Compound	Space group	System	Functional	Remark	Result
AlH(CH$_3$) on dmap-precovered (2.2 nm⁻²) Al-terminated θ-CuAl$_2$(001)	-	1.83 nm² cell, dmap: 1-dimethylamino-2-propoxide	rev-vdW-DF2	this method missed its lab check on clean surfaces; the surface itself rearranges	E$_f$ relative to Al(s) and CH$_4$(g) -0.03 eV
bulk CuBr	F-43m	etch reaction CuBr(s) + 2 NH3(g) → CuBr(NH3)2(g)	r2SCAN+rVV10	-	ΔE$_{overall}$ per atom removed 0.24 eV
gaseous W(CO)5(NCMe)	-	name: (acetonitrile)pentacarbonyltungsten	ωB97M-V//ωB97X-D3(BJ)	not checked against measurements; the ion may have a lower form	adiabatic EA (anion relaxes to weakly associated fragments) 0.97 eV
ordered Mg$_{0.125}$Zn$_{0.875}$Se	F$\bar{4}$3m	tantalum interstitial (Ta$_\text{i}$), ordered alloy	HSE	-	distance between Ta and its nearest neighbor Se in the +3 charge state 2.66 Å; distance between Ta and its nearest neighbor Se in the +2 charge state 2.76 Å; distance between Ta and its nearest neighbor Zn in the +1 charge state 2.52 Å
clean TiN(100)	-	ordered monolayer of the carboxylic acid C12H22O2 (R-COOH → RCOO* + ½ H2, R = undec-10-enyl), coverage 4.48 molecules nm⁻², 2 per surface cell	optB88-vdW on rev-vdW-DF2 geometries	not checked against measurements	energy of reaction per attached molecule starting from the unfunctionalised substrate and the gas (negative if downhill) -3.67 eV
unsupported (0001) nanosheet of 6 cation layers taken from the wurtzite polymorph of AlN (P6_3mc)	-	2×2 slab, positive and negative faces covered with NH$_2$⁻ and H⁺, respectively, at 1 per 33 Å² each	r2SCAN on r2SCAN+rVV10 geometries	not checked against measurements; unsure, as the film's gap is nearly or fully closed in r2SCAN+rVV10; without spin, though a triplet is lower in r2SCAN+rVV10; it may have no barrier to the lower form; sensitive to the arrangement of H; only metastable	vacuum level difference between the polar faces (positive minus negative) -3.03 eV
Si2N2O	Cmc21	Al on Si's site next to F on O's site, charge -1, spin 1/2, about C1 symmetry	DD-PBE0 on HSE06 geometries	this charge is never the stable one	integrated spin density summed over all Al sites 0.12 electrons; integrated spin density summed over all F sites 0.15 electrons; integrated spin density summed over all N sites 0.21 electrons; integrated spin density summed over all O sites 0.03 electrons; integrated spin density summed over all Si sites 0.48 electrons
Re	P6$_3$/mmc	vacancy-mediated migration of indium, replacing rhenium, with a rhenium-site vacancy as its partner	optB86b-vdW on r2SCAN geometries	the same calculation in r2SCAN missed its lab check on differences between solutes	activation energy of diffusion with equilibrium vacancies 4.73 eV; Q at fixed vacancy concentration 1.40 eV